Simulation summary

crystal; case; functional; remark; result
Ru(0001) with 1 ML of H in fcc sites; "surface Ru atom (bonded to 2 H and 9 Ru, and to O of the adsorbate; 0.1 Å above the adsorbate-free surface's top heavy atom; one of 3 alike) beside reacted O3 (split into H2O2 (with H2 from the slab, on Ru) and O (on Ru)), adsorption density 0.99 nm⁻²"; RPBE ΔSCF on r²SCAN+rVV10 geometries; other products may be lower; "Ru 3d5/2 binding energy (referenced to the Fermi level, calibrated to one measured line) 280.03 eV; EB(Ru 3d5/2) − EB(substrate Ru 3d5/2) 0.04 eV"
RuAl(110) (clean surface); "surface Ru atom (bonded to 6 Al and 4 Ru, and to O of the adsorbate; level with the adsorbate-free surface's top heavy atom) beside intact adsorbed CF3COOH, adsorption density 1.00 nm⁻²"; RPBE ΔSCF on r²SCAN+rVV10 geometries; "its lab check passed, but had no case like this; its calibration, in a metal, may not carry over"; Ru 3d5/2 binding energy (referenced to the Fermi level, calibrated to one measured line) 278.68 eV